DFT results

Q: What does MEAM (force field) give for 4H-SiC (initial symmetry P63mc)?
A: The relative energy E<sub>rel</sub> (reference: P3m1 structure) is 1.46 meV atom⁻¹.